First-principles data

r2SCAN ΔSCF on HSE06 geometries predicts that a Si atom (bonded to 3 O at 1.61 to 1.64 Å and 1 Si at 2.40 Å; 1.2 Å from the defect's centre; 3.3 Å into the amorphous SiO2 from the interface) at an O vacancy (charge 0; 2.7 Å into the amorphous SiO2 from the interface) in a stack of SiO₂ on (001) silicon (model 3) (remark: atoms' shifts narrowly missed their lab check; one small model of the interface; the frozen core made Si's shifts 12% too large in test molecules; includes this model's interface dipole) has a ΔBE(Si 2p) vs. the interior mean of defect-free Si of 3.16 eV. PBEsol ΔSCF on HSE06 geometries predicts that a Si atom (bonded to 4 O at 1.61 to 1.66 Å; 1.6 Å into the amorphous SiO2 from the interface) in a stack of nitrided SiO2 on 4H-SiC(11-20) (remark: atoms' shifts narrowly missed their lab check; one small model of the interface; the frozen core made Si's shifts 12% too large in test molecules; includes this model's interface dipole) has a Si 2p binding energy shift relative to the average inside the 4H-SiC of 2.53 eV, an initial-state part of the Si 2p XPS chemical shift, measured from the mean peak position inside the 4H-SiC of 1.25 eV and a final-state part of the Si 2p CLS (vs. 4H-SiC interior mean) of 1.28 eV. HSE06 ΔSCF on r2SCAN geometries predicts that the complex formed by S at a substitutional site and Se at a substitutional site in diamond cubic Si (charge 0, atom: Si with 1 S at 2.30 Å and 3 Si at 2.33 to 2.35 Å, 2.3 Å from the defect) (remark: such values missed their lab check; one k-point can split like atoms by about 0.3 eV; the frozen core may make Si's shifts 10 to 20% too large; less sure, as charge may have moved towards the hole) has a Si 2p core-level shift relative to the perfect crystal of 0.31 eV. r2SCAN ΔSCF gives the complex formed by a native C interstitial and interstitial N in 4H-SiC (4H polytype, charge +1, on the Si site with 4 C at 1.89 to 1.90 Å and the C site with 4 Si at 1.88 to 1.90 Å, atom: Si with 1 N at 1.82 Å and 3 C at 1.85 to 1.87 Å, 1.8 Å from the defect) (remark: such values missed their lab check; the frozen core may make Si's shifts 10 to 20% too large) a Si 2p binding energy shift with respect to the corresponding site in the pristine bulk of 0.93 eV, a Si 2p core-level binding energy shift relative to the average over Si sites in the perfect crystal of 0.91 eV, a Si 2p BE shift due to initial-state effects, relative to the same lattice site in the pristine bulk of 0.88 eV and a final-state contribution to the Si 2p core-level shift relative to the same site in the perfect crystal of 0.05 eV.